Crystal  Space group  System  Functional  Remark  Result
In3GaAlN5  R3m  +3% biaxial strain in the (10-10) plane  B3LYP  -  calculated smallest direct gap 1.217 eV; energy relative to the unstrained cell 22.12 meV/atom; mean in-plane stress, positive in tension 8.177 GPa
Sb2AsS2  C2/m, No. 12  at 1 GPa  rVV10  doubtful: the gap is so narrow that the bands may be crossed or inverted  calculated smallest direct gap 0.201 eV
In2Hf2O7  C2/m  -  GW (G₀W₀@r2SCAN)  -  calculated smallest direct gap 4.372 eV
Ca2ZnO3  Pnma, No. 62  -  DFT (PBEsol)  -  calculated smallest direct gap 3.078 eV
AuC2N3  Cmcm, No. 63  (001) in-plane biaxial strain of -1.2%  HSE06+D3  -  calculated smallest direct gap 3.669 eV; energy relative to the unstrained cell 0.676 meV/atom; mean in-plane stress, positive in tension -0.259 GPa
Zn2SiGeSe6  R3  -0.75% uniaxial strain along [0001]  DD-r2SCANH  -  calculated smallest direct gap 1.218 eV
BaGeAs2O8  C2/m, No. 12  +1% biaxial strain in (001), no Poisson relaxation  r2SCAN meta-GGA  -  calculated smallest direct gap 3.849 eV
Mg2STe  I-42d, No. 122  at 1 GPa  r2SCAN0  -  calculated smallest direct gap 4.499 eV